tetragonal Al₂Se₅ in No. 87 by SevenNet-0 (machine-learned potential) → cell volume per atom 26.4 Å3/atom
CsKAg2Te2 in P-3m1 by DFT (LDA) → cell volume per atom 31.5 Å3/atom
cubic AuNb₃N in No. 221 by r2SCAN+D3(BJ)-ATM+SOC → cell volume per atom 15.1 Å3/atom
tetragonal Al₃CuTi₄ in No. 123 by EAM (force field) → cell volume per atom 16.7 Å3/atom